Computed values

Crystal & Space group & Case & Functional & Remark & Result \\
\hline
low-density non-crystalline InGaZnO4 (mass density 4.75 g/cm³) & - & O atom (bonded to 1 In, 1 Ga and 2 Zn; 2.61 Å from the defect) at an O vacancy (charge +2; the missing O was bonded to 1 In, 1 Ga and 2 Zn; nearest metals Zn at 2.0 Å, Ga at 2.1 Å, Zn at 2.1 Å, In at 2.9 Å and Zn at 3.1 Å) & r2SCAN & not checked against measurements; a learned potential made the glass; without the cell's charged background, about 0.2 eV higher per unit of positive charge; with the core hole its sign may differ & initial-state O 1s core-level binding energy shift relative to the O average in the defect-free film 0.03 eV; O 1s binding energy shift without final-state effects, relative to the same atom in the absence of the defect -0.03 eV \\
cleavage of surface-bound acetylacetonate into adsorbed CH3C(O)CC(CH3)O and one hydrogen adatom on the (211) face of Ir & - & acac: acetylacetonate & optB88-vdW//rev-vdW-DF2 & not checked against measurements & ΔE of reaction with adsorbates at infinite separation -0.37 eV \\
GaN (space group P63mc) doped with 2.7×10²¹ cm⁻³ Si (6.25% of the Ga sublattice) & - & periodic array of neutral dopants, at the undoped r2SCAN lattice, no spin-orbit coupling & TASK on r²SCAN geometries & the same calculation in HSE06 missed its lab check & optical effective mass along the c axis (undoped host, rigid bands, same electron concentration) 0.557 mₑ; m_opt,⊥c (undoped host, RBA, matched electron concentration) 0.629 mₑ \\
bare TiN(100) versus amorphous Si3N4 with 4.3 NH2 and 4.3 NH per nm² & - & initial uptake of tricarbonyl(trimethylenemethane)ruthenium after the inhibitor benzenethiol (100 Pa; a full layer wherever it stays), precursor at 10 Pa & transition-state theory on rev-vdW-DF2//r²SCAN+rVV10 (no better than guessing on published processes) & this method missed its lab check on sticking probabilities; first steps on ideal surfaces, not a film's selectivity; one patch of a glass that a learned potential made; the limits are for a further step that takes 1 s or no time; the slab has a lower form; this approach missed its lab check on selectivity; uptake on TiN(100) is rough & lower limit of the base-10 logarithm of the rate of uptake on TiN(100) relative to that on Si3N4 at 150 °C -9.8; lower limit of the base-10 logarithm of the rate of uptake on TiN(100) relative to that on Si3N4 at 250 °C -8.3; lower limit of the base-10 logarithm of the rate of uptake on TiN(100) relative to that on Si3N4 at 350 °C -7.3; log10 of the TiN(100)/Si3N4 uptake rate ratio, upper limit, at 150 °C -0.7; log10 of the TiN(100)/Si3N4 uptake rate ratio, upper limit, at 250 °C 0.4; log10 of the TiN(100)/Si3N4 uptake rate ratio, upper limit, at 350 °C 0.0 \\
clean Cu(111) surface & - & bis(cyclopentadienyl)cobalt adsorbed on a full inhibitor layer of acetic acid (bound by AcOH → C2H3O2* + ½ H2; 6.7 per nm²), less one molecule per cell,, 1.48 nm² cell & transition-state theory on optB88-vdW//r²SCAN+rVV10 & not checked against measurements; with estimated vibrations & activation energy of non-dissociative desorption at 250 °C (Arrhenius) 0.85 eV; 150 °C rate constant for desorption as the intact molecule, as log10(k/s⁻¹) 6.3; 250 °C rate constant for desorption as the intact molecule, as log10(k/s⁻¹) 8.3; 350 °C rate constant for desorption as the intact molecule, as log10(k/s⁻¹) 9.6 \\
single Ni atom on freestanding monolayer h-BN with a divacancy & - & - & rev-vdW-DF2 on r²SCAN+rVV10 geometries & not checked against measurements; leaving the opening costs more & E_b for penetration through the sheet, from the landing site 0.27 eV \\
gaseous Sc(OMe)2 & - & name: dimethoxoscandium & ωB97M-V//ωB97X-D3(BJ) & not checked against measurements & vertical IE 5.78 eV; IP_ad 5.68 eV; EA_v 0.60 eV; adiabatic EA 0.68 eV; anion VDE 0.67 eV \\
amorphous In-Zn oxide (In:Zn = 1:5) & - & H atom (neighbours Zn at 1.64 Å (which has 4 O), Zn at 1.78 Å (3 O); nearest O at 2.18 and 2.37 Å) with the most spin in its sphere at interstitial H (charge 0; as H on metal; nearest metals Zn at 1.6 Å, Zn at 1.8 Å, In at 2.7 Å, Zn at 2.9 Å and Zn at 2.9 Å) & r2SCAN & a learned potential made the glass; the structure isn't a minimum in HSE06; this form is never the stable one in HSE06 & spin-up minus spin-down s-electron count in the atomic PAW sphere 0.165 electrons \\
amorphous SiO2 with 4.1 Si-CH3 per nm² & - & etch step (*O)3Si(CH3) + HF(g) + H2O(g) → (*O)3SiF + CH4(g) + H2O(g) (HF replacing CH3, with H2O as the proton's relay), at a site where one Si atom starts bonded to O at 1.62, O at 1.64, O at 1.67, C at 1.85 Å, 1.45 nm² cell & r²SCAN+rVV10 & may include the release of crowding strain; one patch of a glass that a learned potential made; one site of one small amorphous model & new silicon–fluorine bond length in the product 1.58 Å \\
wurtzite GaN with 4.17% Zn and 4.17% Hf on the cation sublattice & - & stress-free, one quasi-random Ga44Zn2Hf2N48 cell & r²SCAN+rVV10 & - & volumetric mass density 6.372 g/cm³; effective polar-mode frequency perpendicular to the c-axis 548 cm⁻¹; effective polar phonon frequency (∥ c) 520 cm⁻¹ \\
reaction SiN(CH3)2* + H* → HN(CH3)2* + Si* on Ni/Si-terminated NiSi(111) & - & - & rev-vdW-DF2 & not checked against measurements & ΔE of reaction with adsorbates at infinite separation -0.02 eV \\
Pca2_1 HfO2 (100) slab in vacuum (6 cation layers) & - & polar axis c, at +3% biaxial strain, bare & PBEsol on r²SCAN+rVV10 geometries & not checked against measurements; it may have no barrier to the lower form; only metastable & surface energy σ (mean of both faces, relative to the equally strained crystal) 1.49 J/m2; total energy referenced to the zero-strain bulk monoclinic phase (space group P21/c) 556.5 meV per cation; magnitude of the vacuum potential step across the slab 0.00 eV \\
a-In–Ga–Zn–O with cation ratio In:Ga:Zn = 2:1:2 & - & O atom (bonded to 3 In and 1 Zn; 3.06 Å from the defect) at an O vacancy holding two H (charge 0; as two H on metals; the missing O was bonded to 2 In and 2 Zn; nearest metals In at 2.2 Å, In at 2.2 Å, Zn at 2.6 Å, Zn at 3.1 Å and In at 3.7 Å) & LAK on r²SCAN geometries & such values missed their lab check; a learned potential made the glass & nuclear quadrupole coupling constant C_Q of ¹⁷O -1.60 MHz \\
In2O3:Zr (Ia-3, [Zr] = 9.5×10²⁰ cm⁻³, 3.12% of In sites) & - & periodic array of neutral dopants, site beside 6 O, at the undoped r2SCAN lattice, site symmetry 2, no spin-orbit coupling & LAK on r²SCAN geometries & not checked against measurements; another form is close in energy, and other methods may prefer it & mean position above E_v of the Zr d level in the conduction band 5.35 eV; lower edge of the Zr d level in the conduction band relative to the VBM 4.84 eV; upper limit of the conduction-band Zr d level above the valence band maximum (VBM) 5.79 eV; degree of filling of the Zr d-derived band lying in the conduction band 0.0 %; Zr site-projected character of the CB-resonant Zr d state 47 % \\
the gas-phase dissociation B(SH)2⁺ → B(SH)⁺ + SH & - & - & ωB97M-V//ωB97X-D3(BJ) & not checked against measurements & E_diss at 0 K 5.69 eV \\
zinc-blende GeSi & F-43m & Br on Ge's site, ordered model, charge +1 & PBEsol & rough, as its electronic state depends on the k-points & separation between the bromine atom and each of its 4 nearest silicon atoms 2.71 Å; force constant k of the Br–Si stretch (4 nearest Si atoms) 0.3 eV/Å² \\
reactant complex of the gas-phase reaction HfCpCl3 + Si(OCH3)(OSiH3)3 → Hf(CH3O)CpCl2 + SiCl(OSiH3)3 & - & singlet; second reactant: a molecular model of a methoxy group; surface modeled: silica & ωB97X-D3(BJ) & - & S − ΣS(free reactants) at 298 K, 1 bar -267.0 J/(mol K); length of the additional Hf-O bond between the two reactants 2.36 Å; Mayer bond order (MBO) of the additional Hf–O bond linking the reactants 0.24; sum of Hirshfeld charges on the atoms of the first reactant -0.15 e \\
Si-C bond breaking by acid hydrolysis (H3O⁺, aqueous) in the Si(OSiH3)(OH)2-CH3 cluster model of a low-dielectric-constant organosilicate & - & 3 further explicit waters, etchant at 1 mol/L, dissociative path & ωB97M-V/SMD//B3LYP-D4 & this method missed its lab check; probably too high, as the hydronium must stay beside the bond & contribution of the gas-phase electronic energy to Δ‡G at T = 25 °C 70.7 kJ/mol; continuum solvation contribution to the Gibbs energy of activation at 25 °C 47.5 kJ/mol; ΔZPVE term in ΔG‡ (25 °C) 2.1 kJ/mol; thermal enthalpy term ΔH‡_therm of the Gibbs energy of activation at 25 °C -4.2 kJ/mol; entropic contribution (−TΔS‡) to the Gibbs free energy of activation at 25 °C 61.3 kJ/mol \\
reaction Mo(CH2CHCH2)Cp(CO)2* → Mo(CH2CHCH2)Cp(CO)* + CO* on Mo(110) precovered with 4.6 O per nm² & - & 1.75 nm² cell & rev-vdW-DF2 & - & stretched Mo-C bond length in the TS geometry (bond breaking) 2.76 Å; abs(ν_imag) at the TS, rigid slab 48 cm⁻¹; Bader charge on the adsorbate in the transition state (net) -2.57 e; ZPE correction to E_a,fwd -0.03 eV \\
Si36F8O68 model of FSG (SiOF) containing 7 atom % F & - & reaction Si-F + NH3 → Si-NH2 + HF of one molecule with one Si-F bond, at one 1.58 Å bond picked for a low product, with the attacked Si bonded to 1 F and 3 O, and the leaving F to 1 Si & transition-state theory on r²SCAN+rVV10 & not checked against measurements; the glass is a bond-switching model; no tunnelling or back reaction & decadic logarithm of the kinetic prefactor in s⁻¹ with the zero-point vibrational term at 900 °C 13.4 \\
a-In–Ga–Zn–O with cation ratio In:Ga:Zn = 4:1:1 & - & O atom (neighbours Zn at 1.88 Å (which has 4 O), Zn at 1.95 Å (5 O), In at 2.10 Å (5 O); 2.62 Å from the defect) at interstitial H (charge -1; as H on metal; nearest metals In at 1.8 Å, In at 2.5 Å, In at 2.9 Å, Zn at 3.3 Å and Zn at 3.5 Å) & LAK on r²SCAN geometries & such values missed their lab check; a learned potential made the glass; usually not the lowest form at this charge; includes a lasting rearrangement of the glass & nuclear quadrupole coupling constant C_Q of ¹⁷O 4.22 MHz; η_Q 0.45 \\
tetragonal (P42/nmc) ZrO2 with Mg on 3.12% of the cation sites and W on 3.12% of the cation sites & - & stress-free, one quasi-random Zr30MgWO64 cell & HSE06 & not checked against measurements; the tetragonal cell is distorted, and is tetragonal only on average & theoretical bandgap energy (counting any defect levels) 4.72 eV \\
reaction TiCpCl* → TiCl* + (Cp)* on Si-terminated C49-TiSi2(021) (axes a < c < b) & - & - & rev-vdW-DF2 & this method puts whole depositions too far uphill; the surface itself rearranges & ΔE of reaction with adsorbates at infinite separation 1.04 eV \\
Cu(acac)2 adsorbed on Al-terminated θ-CuAl2(001) precovered with 5.5 CH3 per nm² & - & 1.83 nm² cell, acac: acetylacetonate & rev-vdW-DF2 & a bond is so stretched that an adsorbate may be little more than its pieces; the layer rearranges into a higher form than its reference, and a lower one may exist & d_min(Cu_ads-Cu_surf) 2.39 Å; nearest-neighbour Cu_ads–Al_surf distance 2.46 Å; nearest-neighbour C_ads–Al_surf distance 2.11 Å; nearest-neighbour O_ads–Al_surf distance 1.79 Å; maximum C-C bond length within the adsorbate 1.54 Å; longest intra-adsorbate C-O bond length 1.50 Å \\
gaseous PCl2(OiPr) & - & name: dichloro(isopropoxy)phosphine & binary-encounter-Bethe (BEB) theory on Hartree-Fock orbitals with an ωB97M-V threshold & not checked against measurements & peak electron-impact total ionization cross section (TICS) 17.7 Å²; electron kinetic energy at the ionisation cross-section peak (E_peak) 76 eV \\
S-adsorbed Al(110) (θ = 2.2 S/nm², initially adsorbate-free surface) & - & 0.90 nm² cell & r²SCAN+rVV10 & - & total number of ruptured back bonds in the cell 0.0 \\
subsurface interstitial C under the Ru/Si-terminated CsCl-type RuSi(110) surface & - & 1.4 C atoms/nm², most stable site 2.15 to 4.3 Å deep & rev-vdW-DF2 & this method missed its lab check on pure metals & absorption energy (C referenced to gas-phase CH4 − 2 H2, negative = exothermic) 3.26 eV; ΔE vs. C(ads) 0.99 eV \\
aqueous cleavage of the B-O bond of B(OH)2-OSi(OH)3 (a cluster model of borosilicate glass) by F⁻ with NH4⁺ & - & 3 further explicit waters, etchant at 1 mol/L, its parts already together, associative path & PBE0-D3(BJ)/SMD//B3LYP-D4 & this method missed its lab check & relative Gibbs energy of the pre-reactive complex (25 °C, separated reactants as zero) 0.9 kJ/mol; first transition-state free energy referenced to the reactants at infinite separation (boron–fluorine bond formation, 25 °C) 36.1 kJ/mol; ΔG_IM relative to the sum of the isolated reactants (adduct intermediate, T = 25 °C) 1.3 kJ/mol; G_rel(TS2) at 25 °C (B–O bond rupture, isolated reactants = 0) 57.1 kJ/mol; Gibbs free energy change from the separated reactants to the product complex at 25 °C 3.1 kJ/mol \\
gas-phase DEA reaction MoBr(CO)3 + e⁻ → Mo(CO)3 + Br⁻ & - & - & PBE0-D3(BJ)//ωB97X-D3(BJ) & not checked against measurements & 0 K thermochemical limit for the reaction -0.21 eV \\
Sn-doped polar orthorhombic HfO2 (Pca2₁) with Sn on 25% of cation sites & - & stress-free, one quasi-random Hf24Sn8O64 cell & PBEsol & not checked against measurements & B_H 136 GPa; G_VRH 93 GPa \\
anatase TiO2 with 4 Ga for Ti and 2 O vacancies in 8 formula units & - & lowest arrangement found, stress-free, space group P1, the ideal anatase cell's axes a ≤ b & PBEsol & not checked against measurements; the anatase cell is probably only metastable; the anatase cell is partly reconstructed; an anion lies between two sites, so this means little; includes local shifts around the defects & average a-axis polar displacement of titanium atoms 0.028 Å; avg. Ti polar shift ∥ b 0.058 Å; mean Ti polar displacement along the c axis 0.127 Å; ionic contribution to the polarization based on formal charges 23.4 μC/cm2 \\
Si-terminated fluorite CoSi2(111) with one surface Co vacancy per cell & - & cut with its top layer 0.77 Å above the next (Co) layer, 147 Å² surface cell & r²SCAN + Boltzmann transport & this method missed its lab check on pure metals & diffuse scattering fraction 1 - p (0 for specular scattering) 0.644; surface-scattering contribution to the resistivity–thickness product per surface, thick-film limit 12.16 μΩ cm nm; diffuse scattering cross section per defect 48.5 Å²; defect-induced increase in the resistivity-thickness product, scaled to a defect density of 1 nm⁻² 9.16 μΩ cm nm \\